First-principles data

SrMg5Sb4 (space group P-3m1), temperature: 300
functional: HSE06
phonon thermal conductivity in the direction of highest conductivity at room temperature from HSE06 Boltzmann transport calculations: 1.30 W/(m·K)
average isotopically pure lattice thermal conductivity at room temperature (BTE, HSE06): 1.27 W/(m·K)
relative weight of the four-phonon channel in the scattering of phonons that carry heat, from HSE06-based Boltzmann transport at room temperature: 17.0 %
HSE06 BTE mean free path Λ<sub>50</sub> at 50% thermal conductivity accumulation at room temperature: 7.5 nm
300 K lattice thermal conductivity (LTC) along a from the Peierls–Boltzmann equation using HSE06: 1.23 W/(m·K)
lattice thermal conductivity κ<sub>b</sub> at room temperature from HSE06 BTE calculations: 1.23 W/(m·K)

ZnBeO<sub>2</sub> (space group No. 122)
functional: HSE06
phonon thermal conductivity in the direction of highest conductivity at room temperature from HSE06 Boltzmann transport calculations: 27.57 W/(m·K)
increase in lattice thermal conductivity on isotopic purification at room temperature (HSE06): 5.5 %

KVO<sub>2</sub>(SeO<sub>4</sub>)·H<sub>2</sub>O (space group No. 14), temperature: 300
functional: HSE06
phonon thermal conductivity in the direction of highest conductivity at room temperature from HSE06 Boltzmann transport calculations: 1.43 W/(m·K)
average isotopically pure lattice thermal conductivity at room temperature (BTE, HSE06): 1.20 W/(m·K)
relative weight of the four-phonon channel in the scattering of phonons that carry heat, from HSE06-based Boltzmann transport at room temperature: 24.0 %
HSE06 BTE mean free path Λ<sub>50</sub> at 50% thermal conductivity accumulation at room temperature: 7.8 nm
300 K lattice thermal conductivity (LTC) along a from the Peierls–Boltzmann equation using HSE06: 1.15 W/(m·K)
lattice thermal conductivity κ<sub>b</sub> at room temperature from HSE06 BTE calculations: 1.19 W/(m·K)

BaTiN₂ (space group P4/nmm)
functional: HSE06
phonon thermal conductivity in the direction of highest conductivity at room temperature from HSE06 Boltzmann transport calculations: 10.64 W/(m·K)

AlS (space group R3m), temperature: 300
functional: HSE06+D3
phonon thermal conductivity in the direction of highest conductivity at room temperature from HSE06 Boltzmann transport calculations: 56.46 W/(m·K)
average isotopically pure lattice thermal conductivity at room temperature (BTE, HSE06): 39.81 W/(m·K)
relative weight of the four-phonon channel in the scattering of phonons that carry heat, from HSE06-based Boltzmann transport at room temperature: 10.2 %
HSE06 BTE mean free path Λ<sub>50</sub> at 50% thermal conductivity accumulation at room temperature: 104.6 nm
300 K lattice thermal conductivity (LTC) along a from the Peierls–Boltzmann equation using HSE06: 56.46 W/(m·K)
lattice thermal conductivity κ<sub>b</sub> at room temperature from HSE06 BTE calculations: 56.46 W/(m·K)

Ba<sub>4</sub>MgSi<sub>2</sub>N<sub>6</sub> (space group No. 70)
functional: HSE06
phonon thermal conductivity in the direction of highest conductivity at room temperature from HSE06 Boltzmann transport calculations: 5.01 W/(m·K)

SnVO4 (space group Cmmm), temperature: 300
functional: HSE06
remark: without scattering by spins
phonon thermal conductivity in the direction of highest conductivity at room temperature from HSE06 Boltzmann transport calculations: 23.89 W/(m·K)
average isotopically pure lattice thermal conductivity at room temperature (BTE, HSE06): 18.92 W/(m·K)
300 K lattice thermal conductivity (LTC) along a from the Peierls–Boltzmann equation using HSE06: 18.72 W/(m·K)
lattice thermal conductivity κ<sub>b</sub> at room temperature from HSE06 BTE calculations: 13.33 W/(m·K)
HSE06 lattice thermal conductivity κ<sub>lat</sub> in the c direction at room temperature from the phonon Boltzmann equation: 23.89 W/(m·K)

black ZnP<sub>2</sub>
functional: HSE06
phonon thermal conductivity in the direction of highest conductivity at room temperature from HSE06 Boltzmann transport calculations: 19.65 W/(m·K)
increase in lattice thermal conductivity on isotopic purification at room temperature (HSE06): 2.8 %

AgZnInTe<sub>3</sub> (space group No. 8)
functional: HSE06
phonon thermal conductivity in the direction of highest conductivity at room temperature from HSE06 Boltzmann transport calculations: 3.28 W/(m·K)
increase in lattice thermal conductivity on isotopic purification at room temperature (HSE06): 0.63 %

ordered ZnSn<sub>0.5</sub>Ge<sub>0.5</sub>P<sub>2</sub> (space group No. 82), temperature: 300, grain: 2
functional: HSE06
phonon thermal conductivity in the direction of highest conductivity at room temperature from HSE06 Boltzmann transport calculations: 33.01 W/(m·K)
average isotopically pure lattice thermal conductivity at room temperature (BTE, HSE06): 35.76 W/(m·K)
relative weight of the four-phonon channel in the scattering of phonons that carry heat, from HSE06-based Boltzmann transport at room temperature: 9.4 %
HSE06 BTE mean free path Λ<sub>50</sub> at 50% thermal conductivity accumulation at room temperature: 463.2 nm
300 K lattice thermal conductivity (LTC) along a from the Peierls–Boltzmann equation using HSE06: 33.00 W/(m·K)
lattice thermal conductivity κ<sub>b</sub> at room temperature from HSE06 BTE calculations: 33.00 W/(m·K)

K<sub>4</sub>BeP<sub>2</sub> (space group No. 166), temperature: 300
functional: HSE06+D3
phonon thermal conductivity in the direction of highest conductivity at room temperature from HSE06 Boltzmann transport calculations: 2.18 W/(m·K)
average isotopically pure lattice thermal conductivity at room temperature (BTE, HSE06): 2.08 W/(m·K)
relative weight of the four-phonon channel in the scattering of phonons that carry heat, from HSE06-based Boltzmann transport at room temperature: 10.8 %
HSE06 BTE mean free path Λ<sub>50</sub> at 50% thermal conductivity accumulation at room temperature: 16.4 nm
300 K lattice thermal conductivity (LTC) along a from the Peierls–Boltzmann equation using HSE06: 2.18 W/(m·K)
lattice thermal conductivity κ<sub>b</sub> at room temperature from HSE06 BTE calculations: 2.18 W/(m·K)

AgCuIn2Te2Se2 (space group C2), temperature: 300
functional: HSE06
phonon thermal conductivity in the direction of highest conductivity at room temperature from HSE06 Boltzmann transport calculations: 2.73 W/(m·K)
average isotopically pure lattice thermal conductivity at room temperature (BTE, HSE06): 2.49 W/(m·K)
relative weight of the four-phonon channel in the scattering of phonons that carry heat, from HSE06-based Boltzmann transport at room temperature: 20.6 %
HSE06 BTE mean free path Λ<sub>50</sub> at 50% thermal conductivity accumulation at room temperature: 146.8 nm
300 K lattice thermal conductivity (LTC) along a from the Peierls–Boltzmann equation using HSE06: 2.37 W/(m·K)
lattice thermal conductivity κ<sub>b</sub> at room temperature from HSE06 BTE calculations: 2.36 W/(m·K)

MgP<sub>2</sub> (space group No. 33)
functional: HSE06
phonon thermal conductivity in the direction of highest conductivity at room temperature from HSE06 Boltzmann transport calculations: 16.14 W/(m·K)

Cu<sub>2</sub>CoSiO<sub>5</sub> (space group No. 15), temperature: 300, grain: 50
functional: HSE06
remark: without scattering by spins
phonon thermal conductivity in the direction of highest conductivity at room temperature from HSE06 Boltzmann transport calculations: 2.41 W/(m·K)
average isotopically pure lattice thermal conductivity at room temperature (BTE, HSE06): 1.63 W/(m·K)
300 K lattice thermal conductivity (LTC) along a from the Peierls–Boltzmann equation using HSE06: 1.40 W/(m·K)
lattice thermal conductivity κ<sub>b</sub> at room temperature from HSE06 BTE calculations: 1.06 W/(m·K)
HSE06 lattice thermal conductivity κ<sub>lat</sub> in the c direction at room temperature from the phonon Boltzmann equation: 2.23 W/(m·K)

Dy<sub>2</sub>Sn<sub>2</sub>O<sub>7</sub> (space group No. 227)
functional: HSE06
phonon thermal conductivity in the direction of highest conductivity at room temperature from HSE06 Boltzmann transport calculations: 2.33 W/(m·K)

PdSeO4 (space group C2/c), temperature: 300
functional: HSE06
phonon thermal conductivity in the direction of highest conductivity at room temperature from HSE06 Boltzmann transport calculations: 8.68 W/(m·K)
average isotopically pure lattice thermal conductivity at room temperature (BTE, HSE06): 6.31 W/(m·K)
relative weight of the four-phonon channel in the scattering of phonons that carry heat, from HSE06-based Boltzmann transport at room temperature: 35.4 %
HSE06 BTE mean free path Λ<sub>50</sub> at 50% thermal conductivity accumulation at room temperature: 41.8 nm
300 K lattice thermal conductivity (LTC) along a from the Peierls–Boltzmann equation using HSE06: 8.05 W/(m·K)
lattice thermal conductivity κ<sub>b</sub> at room temperature from HSE06 BTE calculations: 3.47 W/(m·K)